First-principles data

1. monoclinic Ge3 Hf1 O8 [Pm]: r2SCAN meta-GGA lowest zone-centre optic mode frequency (negative when imaginary) 82.56 cm⁻¹, average high-frequency dielectric constant 3.338, polarization-averaged long-wavelength refractive index 1.827
2. orthorhombic Au1 I1 Rb2 [Cmcm]: CAM-B3LYP atomic volume 46.6 Å³/atom
3. tetragonal Ba6 Ga1 In1 O10 [I-42m], (001) biaxial strain, ε = -1.5%: DFT (PBEsol) atomic volume 16.9 Å³/atom
4. orthorhombic Cu1 Sb1 Se1 [Pmn21]: PET-OMat-S (machine-learned potential) lowest zone-centre optic mode frequency (negative when imaginary) 61.99 cm⁻¹
5. tetragonal Br1 La3 O4 [P4/mmm]: AM05 atomic volume 19.7 Å³/atom
6. In2Ga2P3Sb [R3m]: HSE06 hybrid DFT atomic volume 25.1 Å³/atom
7. trigonal Mo3 N4 Ru1 [P-3m1]: PET-MAD-S 1.6 (machine-learned potential) lowest zone-centre optic mode frequency (negative when imaginary) 98.32 cm⁻¹
8. orthorhombic Al4 As1 N1 P2 [Pmm2], uniaxially strained by -0.5% along [001]: r2SCAN meta-GGA lowest zone-centre optic mode frequency (negative when imaginary) 103.4 cm⁻¹
9. monoclinic O3 Ti2 Zr4 [C2/m]: SCAN (remark: doubtful: it includes the strain energy of another functional's geometry) formation energy per atom -1.93 eV/atom
10. ZrNiSi [C2/m]: DFT-LDA (remark: doubtful: it includes the strain energy of another functional's geometry) formation energy per atom -0.88 eV/atom
11. MgHf4InN2 [P-6m2]: rVV10 atomic volume 17.4 Å³/atom
12. tetragonal Au1 Cu1 N1 Ni2 [P4/mmm]: SG4 elastic constant C33 314.6 GPa, elastic constant C44 65.70 GPa, orientationally averaged unscreened plasma frequency 3.520 eV, bare in-plane plasma frequency ω_p,ab 3.977 eV, c-axis Drude plasma frequency 2.353 eV, ρ × λ (directional average) 13.01 10⁻¹⁶ Ω m²
13. PtNi2Co3 [P4/mmm]: r2SCAN meta-GGA atomic volume 11.7 Å³/atom
14. tetragonal Ba2 Ge1 O4 [I4/mmm], uniaxially strained by +1% along [001]: HSE06 hybrid DFT lowest zone-centre optic mode frequency (negative when imaginary) 101.4 cm⁻¹
15. trigonal Be5 Cd1 Te6 [P31m]: r2SCAN meta-GGA lowest zone-centre optic mode frequency (negative when imaginary) 56.71 cm⁻¹, average high-frequency dielectric constant 7.009, polarization-averaged long-wavelength refractive index 2.647, optical anisotropy Δn (n_e − n_o) 0.021
16. zircon-type LuVO4 [I41/amd]: DFT (PBEsol) lowest zone-centre optic mode frequency (negative when imaginary) 93.13 cm⁻¹, average high-frequency dielectric constant 4.494, polarization-averaged long-wavelength refractive index 2.120, optical anisotropy Δn (n_e − n_o) 0.195